1. tetragonal LaPtGa2Ge (I4mm): r2SCAN mean Bader basin volume V_Bader of La 22.1 Å³, mean Bader basin volume V_Bader of Pt 25.1 Å³, mean Bader basin volume V_Bader of Ga 16.1 Å³, mean Bader basin volume V_Bader of Ge 21.3 Å³
2. monoclinic Rb2UCl6 (P2_1/c): r²SCAN+U mean Bader basin volume V_Bader of Rb 29.0 Å³, mean Bader basin volume V_Bader of U 18.9 Å³, mean Bader basin volume V_Bader of Cl 36.4 Å³
3. cubic TiCo4Ga (F-43m): r2SCAN mean Bader basin volume V_Bader of Ti 10.1 Å³, mean Bader basin volume V_Bader of Co 12.4 Å³, mean Bader basin volume V_Bader of Ga 14.3 Å³
4. orthorhombic KSm2Sb3Se8 (Pnma): r²SCAN+rVV10 mean Bader basin volume V_Bader of K 20.3 Å³, mean Bader basin volume V_Bader of Sm 18.4 Å³, mean Bader basin volume V_Bader of Sb 23.3 Å³, mean Bader basin volume V_Bader of Se 31.6 Å³
5. orthorhombic Ca5YPd6 (Cmmm): r2SCAN mean Bader basin volume V_Bader of Ca 13.6 Å³, mean Bader basin volume V_Bader of Y 15.3 Å³, mean Bader basin volume V_Bader of Pd 29.2 Å³
6. orthorhombic BaMgAl (Pnma): r2SCAN mean Bader basin volume V_Bader of Ba 31.3 Å³, mean Bader basin volume V_Bader of Mg 12.8 Å³, mean Bader basin volume V_Bader of Al 49.7 Å³
7. tetragonal Rh2VAl (I4/mmm): r2SCAN mean Bader basin volume V_Bader of Rh 19.4 Å³, mean Bader basin volume V_Bader of V 9.5 Å³, mean Bader basin volume V_Bader of Al 5.9 Å³
8. orthorhombic ordered ZrBr1.5Cl0.5 (Pmn2_1): r²SCAN+rVV10 mean Bader basin volume V_Bader of Zr 15.8 Å³, mean Bader basin volume V_Bader of Br 30.7 Å³, mean Bader basin volume V_Bader of Cl 27.1 Å³
9. La2MnPt7P3 (I-4m2): r2SCAN mean Bader basin volume V_Bader of La 19.1 Å³, mean Bader basin volume V_Bader of Mn 10.5 Å³, mean Bader basin volume V_Bader of Pt 19.7 Å³, mean Bader basin volume V_Bader of P 14.4 Å³
10. trigonal RbAgPuCl6 (P-31c): r²SCAN+U mean Bader basin volume V_Bader of Rb 29.2 Å³, mean Bader basin volume V_Bader of Ag 19.7 Å³, mean Bader basin volume V_Bader of Pu 18.1 Å³, mean Bader basin volume V_Bader of Cl 33.9 Å³
11. orthorhombic SrPu2S4 (Cmcm): r²SCAN+rVV10 mean Bader basin volume V_Bader of Sr 19.1 Å³, mean Bader basin volume V_Bader of Pu 20.4 Å³, mean Bader basin volume V_Bader of S 30.0 Å³
12. triclinic C18H28CoN14O2S2 (P-1): r²SCAN+rVV10 mean Bader basin volume V_Bader of Co 9.1 Å³, mean Bader basin volume V_Bader of C 8.8 Å³, mean Bader basin volume V_Bader of O 21.6 Å³, mean Bader basin volume V_Bader of N 13.1 Å³, mean Bader basin volume V_Bader of H 5.7 Å³, mean Bader basin volume V_Bader of S 33.0 Å³
13. monoclinic MnCuAu6 (C2/m): r2SCAN mean Bader basin volume V_Bader of Mn 11.0 Å³, mean Bader basin volume V_Bader of Cu 11.6 Å³, mean Bader basin volume V_Bader of Au 18.3 Å³
14. tetragonal Ba3FeSbO7 (I4mm): r²SCAN+U mean Bader basin volume V_Bader of Ba 22.9 Å³, mean Bader basin volume V_Bader of Fe 8.1 Å³, mean Bader basin volume V_Bader of Sb 8.8 Å³, mean Bader basin volume V_Bader of O 13.7 Å³
15. orthorhombic TlBr2 (Pnna): r²SCAN+rVV10 mean Bader basin volume V_Bader of Tl 27.5 Å³, mean Bader basin volume V_Bader of Br 38.7 Å³
16. TiVO4 (Cmmm): r²SCAN+U mean Bader basin volume V_Bader of Ti 6.8 Å³, mean Bader basin volume V_Bader of V 6.8 Å³, mean Bader basin volume V_Bader of O 11.8 Å³
17. half-Heusler MgCuSb (F-43m): r2SCAN mean Bader basin volume V_Bader of Mg 6.4 Å³, mean Bader basin volume V_Bader of Cu 18.8 Å³, mean Bader basin volume V_Bader of Sb 34.0 Å³
18. tetragonal Fe2RhIr (P4/mmm): r2SCAN mean Bader basin volume V_Bader of Fe 9.6 Å³, mean Bader basin volume V_Bader of Rh 15.9 Å³, mean Bader basin volume V_Bader of Ir 18.1 Å³
19. trigonal NaCmF4 (P3): r2SCAN mean Bader basin volume V_Bader of Na 8.5 Å³, average QTAIM atomic volume of Cm 15.7 Å³, mean Bader basin volume V_Bader of F 13.6 Å³
20. rhombohedral Hf4TaC5 (R-3m): r2SCAN mean Bader basin volume V_Bader of Hf 11.0 Å³, mean Bader basin volume V_Bader of Ta 11.1 Å³, mean Bader basin volume V_Bader of C 13.4 Å³
21. inverse perovskite Ca3TlN: r2SCAN mean Bader basin volume V_Bader of Ca 15.0 Å³, mean Bader basin volume V_Bader of Tl 52.7 Å³, mean Bader basin volume V_Bader of N 21.1 Å³
22. anti-CdCl2-type Y2C: r²SCAN+rVV10 mean Bader basin volume V_Bader of Y 21.8 Å³, mean Bader basin volume V_Bader of C 21.4 Å³
23. orthorhombic LuOsH5 (Cmcm): r2SCAN mean Bader basin volume V_Bader of Lu 13.2 Å³, mean Bader basin volume V_Bader of Os 17.1 Å³, mean Bader basin volume V_Bader of H 5.6 Å³
24. monoclinic Rh2Al9 (P2_1/c): r2SCAN mean Bader basin volume V_Bader of Rh 37.0 Å³, mean Bader basin volume V_Bader of Al 11.3 Å³